First-principles data

| formula | symmetry | method | remark | formation energy per atom [eV atom⁻¹] |
|---|---|---|---|---|
| Ni2 Pt5 Rh1 Ru2 | R-3m | r2SCAN-L | doubtful: it includes the strain energy of another functional's geometry | 0.2 |
| Ag2CrGaO4 | C2/m | vdW-DF2 | doubtful: it includes the strain energy of another functional's geometry | -1.5 |
| Hf5 Ir4 Rh1 | P4/mmm | DFT (LDA) | doubtful: it includes the strain energy of another functional's geometry | -0.9 |
| Hg2 Pb3 S1 Se4 | R3m | DFT-PBEsol | - | -0.3 |
| Au1 Ga1 Se1 Te1 | R3m | rVV10 | - | -0.1 |
| Ag1 Cu1 Ni7 Sn3 | Imm2 | DFT-PBEsol | - | -0.1 |
| As1 Bi1 Nb1 Ta1 | Cm | DFT-r2SCAN | - | -0.1 |
| Bi2 O8 Sb1 Ta1 | P2/c | SCAN+rVV10 | doubtful: it includes the strain energy of another functional's geometry | -1.8 |
| C1 Ca1 Co1 | P4/nmm | DFT-r2SCAN | - | -0.1 |
| CaAu4In2 | I4/mmm | DFT-r2SCAN | - | -0.5 |
| WMo2VO8 | P2/m | DFT-PBEsol | - | -2.1 |
| Fe2 In1 Mn1 | P4/mmm | DFT-r2SCAN | - | 0.1 |